Simulation summary

Calculations on a Mn atom occupying an Al lattice site (Mn$_\text{Al}$) in wurtzite AlN (1 × 10^20 defects per cm^3, each with charge -1 and 5 unpaired electrons, no scattering by free carriers, mean over crystal directions) with r²SCAN + T-matrix and Boltzmann transport (remark: this method missed its lab check on dopants that give free carriers; the defect's scattering is probably a little low; leaves out scattering by the defect's spin or reorientation) yield a k$_L$ (T = 300 K, boundary scattering length 20 nm) of 29.0 W/mK, a k$_L$ (T = 300 K, boundary scattering length 100 nm) of 60.6 W/mK and a k$_L$ (T = 300 K, boundary scattering length 1000 nm) of 103 W/mK.

With PBEsol (partly with r²SCAN force constants) + T-matrix and Boltzmann transport, we obtain for a Be atom occupying a Si lattice site (Be$_\text{Si}$) in β-N$_4$Si$_3$ (space group P6$_3$/m, hexagonal) (charge state -2, free-carrier scattering neglected, directionally averaged) (remark: the same calculation in r2SCAN missed its lab check on dopants that give free carriers; the defect's scattering is probably a little low; the change in the bonds probably reaches beyond the atoms calculated; this method makes the pure crystal's conductivity far too high) a lattice thermal conductivity (LTC) with 1 × 10^17 defects/cm^3 at room temperature of 163 W/mK, a phonon thermal conductivity at room temperature and a defect density of 1 × 10¹⁸ cm⁻³ of 162 W/mK, a phononic thermal conductivity at room temperature with 1 × 10¹⁹ defects per cubic centimetre of 158 W/mK, a κ$_L$ at room temperature with 1 × 10²⁰ defects/cm³ of 130 W/mK and a lattice part of the thermal conductivity at room temperature with 1 × 10²¹ defects per cm³ of 69.6 W/mK.